Computed values

[HSE06-D3(BJ)//r2SCAN+rVV10] native copper oxide modeled as Cu2O(100) with 5.6 bridging OH nm⁻², inhibitor layer of butanal (bound by butanal → C4H8O*), lateral cell area: 1.43 nm² (remark: r2SCAN+rVV10 missed its lab check on layers' densities and losses; sensitive to the site; this layer may not form): reaction energy per added molecule (from 0 to 0.7 per nm²) = -0.18 eV, reaction energy per added molecule (from 0.7 to 1.4 per nm²) = -0.41 eV, reaction energy per added molecule (from 1.4 to 2.1 per nm²) = -0.34 eV, reaction energy per added molecule (from 2.1 to 2.8 per nm²) = -0.95 eV, reaction energy per added molecule (from 2.8 to 3.5 per nm²) = -0.43 eV, reaction energy per added molecule (from 3.5 to 4.2 per nm²) = -0.55 eV
[optB88-vdW//r2SCAN+rVV10] clean tungsten (110) surface, inhibitor layer of acetylacetone (enol) (bound by Hacac → C5H7O2* + ½ H2), lateral cell area: 1.48 nm² (remark: r2SCAN+rVV10 missed its lab check on layers' densities and losses; this form may be reached only by further steps): reaction energy per added molecule (from 0 to 0.7 per nm²) = -3.04 eV, reaction energy per added molecule (from 0.7 to 1.3 per nm²) = -3.07 eV, reaction energy per added molecule (from 1.3 to 2 per nm²) = -3.26 eV, reaction energy per added molecule (from 2 to 2.7 per nm²) = -2.22 eV, reaction energy per added molecule (from 2.7 to 3.4 per nm²) = -0.37 eV
[BEEF-vdW on rev-vdW-DF2 geometries] bare Cu(111) substrate, ordered monolayer of the phosphonic acid C18H39O3P (R-PO(OH)2 → RPO3* + H2, R = octadecyl) (remark: not checked against measurements; a small difference, which magnifies errors): reaction energy per added molecule (on going from 3.64 to 4.55 per nm², negative if favourable) = -2.8 eV
[RPBE//r2SCAN+rVV10] clean ruthenium (0001) surface, inhibitor layer of diethyl sulfide (bound by Et2S → C2H5S* + C2H5*), lateral cell area: 1.57 nm² (remark: r2SCAN+rVV10 missed its lab check on layers' densities and losses; this form may be reached only by further steps): reaction energy per added molecule (from 0 to 0.6 per nm²) = -1.52 eV, reaction energy per added molecule (from 0.6 to 1.3 per nm²) = -1.09 eV, reaction energy per added molecule (from 1.3 to 1.9 per nm²) = -0.93 eV, reaction energy per added molecule (from 1.9 to 2.5 per nm²) = -0.21 eV, reaction energy per added molecule (from 2.5 to 3.2 per nm²) = 1.42 eV
[r2SCAN+rVV10 on rev-vdW-DF2 geometries] unmodified HfO2(001) in the monoclinic phase, ordered monolayer of the phosphonic acid C18H39O3P (R-PO(OH)2 → RPO3H* + H*, R = octadecyl, H* on a surface anion) (remark: not checked against measurements; a small difference, which magnifies errors; at one density or more, protons moved, so the layer isn't quite the equation's product; at one density or more, includes a rearrangement of the surface): reaction energy per added molecule (on going from 2.53 to 3.79 per nm², negative if favourable) = -4.7 eV
[rev-vdW-DF2//r2SCAN+rVV10] OH-terminated amorphous Al2O3 (7.2 OH nm⁻²), inhibitor layer of ethanethiol (bound by EtSH + OH* → C2H5S* + H2O), lateral cell area: 1.11 nm² (remark: r2SCAN+rVV10 missed its lab check on layers' densities and losses; one patch of a glass that a learned potential made; the slab has a lower form): reaction energy per added molecule (from 0 to 0.9 per nm²) = 0.22 eV, reaction energy per added molecule (from 0.9 to 1.8 per nm²) = 0.13 eV, reaction energy per added molecule (from 1.8 to 2.7 per nm²) = 0.09 eV, reaction energy per added molecule (from 2.7 to 3.6 per nm²) = 0.14 eV
[ωB97M-V//r2SCAN+rVV10] OH-terminated amorphous SiO2 (4.1 OH nm⁻²), inhibitor layer of ethanol (bound by EtOH + OH* → C2H5O* + H2O), lateral cell area: 1.45 nm² (remark: r2SCAN+rVV10 missed its lab check on layers' densities and losses; one patch of a glass that a learned potential made; the slab has a lower form; this layer may not form): reaction energy per added molecule (from 0 to 0.7 per nm²) = -0.24 eV, reaction energy per added molecule (from 0.7 to 1.4 per nm²) = -0.21 eV, reaction energy per added molecule (from 1.4 to 2.1 per nm²) = -0.15 eV, reaction energy per added molecule (from 2.1 to 2.8 per nm²) = -0.14 eV, reaction energy per added molecule (from 2.8 to 3.4 per nm²) = -0.05 eV, reaction energy per added molecule (from 3.4 to 4.1 per nm²) = 0.33 eV
[optB88-vdW on rev-vdW-DF2 geometries] unmodified WO3(001) in the monoclinic phase, ordered monolayer of the phosphonic acid C12H27O3P (R-PO(OH)2 → RPO3H* + H*, R = dodecyl, H* on a surface anion) (remark: not checked against measurements; a small difference, which magnifies errors; at one density or more, protons moved, so the layer isn't quite the equation's product): reaction energy per added molecule (on going from 1.84 to 3.69 per nm², negative if favourable) = -3.4 eV
[r2SCAN+rVV10] (2×1)-O/Mo(110) with 1/2 ML of O at 3-fold sites, inhibitor layer of butanethiol (bound by BuSH → C4H9S* + ½ H2), lateral cell area: 1.82 nm² (remark: this method missed its lab check on layers' densities and losses): reaction energy per added molecule (from 3.3 to 3.9 per nm²) = -1.55 eV, reaction energy per added molecule (from 3.9 to 4.4 per nm²) = -0.99 eV, reaction energy per added molecule (from 4.4 to 5 per nm²) = -1.00 eV, reaction energy per added molecule (from 5 to 5.5 per nm²) = -0.42 eV
[rev-vdW-DF2] bare (101)-oriented anatase TiO2 substrate, ordered monolayer of the phosphonic acid C4H11O3P (R-PO(OH)2 → RPO3H* + H*, R = butyl, H* on a surface anion) (remark: not checked against measurements; a small difference, which magnifies errors): reaction energy per added molecule (on going from 2.58 to 3.45 per nm², negative if favourable) = -2.2 eV
[r2SCAN+rVV10] pristine (100) surface of TiN, inhibitor layer of pivalic acid (bound by tBuCOOH → C5H9O2* + ½ H2), lateral cell area: 1.78 nm² (remark: this method missed its lab check on layers' densities and losses; its electronic state is in doubt): reaction energy per added molecule (from 3.4 to 3.9 per nm²) = -0.95 eV, reaction energy per added molecule (from 3.9 to 4.5 per nm²) = 0.19 eV
[optB88-vdW on rev-vdW-DF2 geometries] bare Ag(111) substrate, ordered monolayer of the phosphonic acid C4H11O3P (R-PO(OH)2 → RPO3H* + ½ H2, R = butyl) (remark: not checked against measurements; a small difference, which magnifies errors): reaction energy per added molecule (on going from 3.47 to 3.97 per nm², negative if favourable) = -2.1 eV, reaction energy per added molecule (on going from 3.97 to 4.63 per nm², negative if favourable) = -1.1 eV